DFT results

When ordered Hg0.5Cd0.5Te0.5S0.5 in R3m is calculated with HSE06 + spin-orbit coupling, the undoped Seebeck coefficient with scattering by density of states (300 K) is -52 μV/K, the undoped Seebeck coefficient with scattering by density of states (600 K) is -50 μV/K and the undoped Seebeck coefficient with scattering by density of states (900 K) is -51 μV/K.